We ran harmonic transition-state theory on rev-vdW-DF2 on the reaction NbI2* + H* → NbI* + HI* on Si-terminated NbSi2(10-12) (remark: this method missed its lab check on barriers; the surface itself rearranges; a lower path, on which other bonds change too, may exist) and found that its log10 of the forward rate constant in s⁻¹ (200 °C, per site at unit coverages) is -12.7, its log10 of the forward rate constant in s⁻¹ (300 °C, per site at unit coverages) is -8.1, its log10 of the forward rate constant in s⁻¹ (400 °C, per site at unit coverages) is -4.8 and its log10 of the backward rate constant in s⁻¹ (300 °C, per site at unit coverages) is 7.6.
When the reaction HCl* → Cl* + H* on Si-terminated C54-TiSi2(111) precovered with 10.3 Cl per nm² (1.36 nm² surface supercell) is calculated with harmonic transition-state theory on optB88-vdW//rev-vdW-DF2 (remark: the same calculation in rev-vdW-DF2 missed its lab check on clean surfaces' barriers; the surface itself rearranges; the layer rearranges into a lower form than its reference; an adsorbed state may be short-lived; the layer has a lower arrangement that the search missed; counts from the reactant's rearranged layer; may include a further rebuilding of the surface; the saddle is mainly another motion than the bond's breaking), the log10 of the forward rate constant in s⁻¹ (200 °C) is 4.2, the log10 of the forward rate constant in s⁻¹ (300 °C) is 5.5, the log10 of the forward rate constant in s⁻¹ (400 °C) is 6.4 and the log10 of the backward rate constant in s⁻¹ (300 °C, per site at unit coverages) is 1.7.
When CH3C(O)NCH* + O* → CH3C(O)NC* + OH* on Ru(10-15) is calculated with harmonic transition-state theory on r2SCAN+rVV10//rev-vdW-DF2 (remark: the same calculation in rev-vdW-DF2 missed its lab check on barriers), the log10 of the forward rate constant in s⁻¹ (200 °C, per site at unit coverages) is -1.4, the log10 of the forward rate constant in s⁻¹ (300 °C, per site at unit coverages) is 1.2, the log10 of the forward rate constant in s⁻¹ (400 °C, per site at unit coverages) is 3.0 and the log10 of the backward rate constant in s⁻¹ (300 °C, per site at unit coverages) is -0.7.
When cyclo[CH(O)CHCHCHCH]* → C5H5* + O* on the Co(0001) surface is calculated with harmonic transition-state theory on rev-vdW-DF2 (remark: this method missed its lab check on barriers), the log10 of the forward rate constant in s⁻¹ (200 °C) is 9.5, the log10 of the forward rate constant in s⁻¹ (300 °C) is 10.2, the log10 of the forward rate constant in s⁻¹ (400 °C) is 10.7 and the log10 of the backward rate constant in s⁻¹ (300 °C, per site at unit coverages) is -0.5.